Computed values

Crystal & Case & Functional & Hirshfeld charge on each Br atom [e] & Hirshfeld spin population on each Br atom \\
\hline
gaseous Br2⁺ & doublet, cation of: bromine & ωB97X-D3(BJ) & 0.50 & 0.50 \\